Computed values

## bare Mo(110) versus amorphous Si3N4 with 4.3 NH2 and 4.3 NH per nm², initial uptake of Mo(CO)6 after the inhibitor trimethylamine (100 Pa; a layer with a one-molecule gap in each cell wherever it stays), precursor at 10 Pa
transition-state theory on r2SCAN+rVV10 (no better than guessing on published processes) results
remark: this method missed its lab check on sticking probabilities; first steps on ideal surfaces, not a film's selectivity; one patch of a glass that a learned potential made; the slab has a lower form; this approach missed its lab check on selectivity; uptake on Mo(110) is rough
log10 of the uptake rate ratio of Mo(110) to Si3N4 at 150 °C: 11.8
log10 of the uptake rate ratio of Mo(110) to Si3N4 at 250 °C: 10.3
log10 of the uptake rate ratio of Mo(110) to Si3N4 at 350 °C: 9.3